With HSE, we obtain for rhombohedral InGa$_3$AlN$_5$ (R3m) ((0001)-plane biaxial strain: +0.8%) a strain perpendicular to the (0001) plane of -0.357 %.
Calculations on rhombohedral Mg$_2$RuGa$_3$ (R$\bar{3}$m) ((0001)-plane biaxial strain: -2%) with r²SCAN yield a strain perpendicular to the (0001) plane of 1.097 %.
With r²SCAN, we obtain for TiAlO3 (R-3) (-0.5% biaxial strain in the (0001) plane) a strain perpendicular to the (0001) plane of 0.366 %.
Calculations on trigonal Ni$_2$Ga$_2$Al (P$\bar{3}$m1) ((0001)-plane biaxial strain: -0.5%) with r²SCAN yield a strain perpendicular to the (0001) plane of 0.198 %.
With HSE, we obtain for Cd4SSe3 (R3m) (+2% biaxial strain in the (0001) plane) a strain perpendicular to the (0001) plane of -1.636 %.
With HSE, we obtain for rhombohedral MgSe$_2$ (R$\bar{3}$m) ((0001)-plane biaxial strain: +3.6%) a strain perpendicular to the (0001) plane of -1.388 %.
With GGA-PBEsol, we obtain for hexagonal ScAuO$_2$ (P6$_3$/mmc) ((0001)-plane biaxial strain: -0.5%) a strain perpendicular to the (0001) plane of 0.306 %.
With r²SCAN, we obtain for trigonal AlBN$_2$ (P3m1) ((0001)-plane biaxial strain: -1%) a strain perpendicular to the (0001) plane of 0.341 %.